DFT results

O vacancy near the interface of orthorhombic Hf0.5Zr0.5O2(100) on amorphous SiO2, 3.0 Å into the orthorhombic Hf0.5Zr0.5O2 from interface 1, at a site bonded to 2 Hf + 2 Zr by r2SCAN (remark: one site in one model; the same calculation in HSE06 missed its lab check) => thermodynamic transition level (+1/0) with respect to the valence band maximum of orthorhombic Hf0.5Zr0.5O2 3.41 eV, thermodynamic transition level (0/-1) with respect to the valence band maximum of orthorhombic Hf0.5Zr0.5O2 4.24 eV, thermodynamic transition level (-1/-2) with respect to the valence band maximum of orthorhombic Hf0.5Zr0.5O2 4.32 eV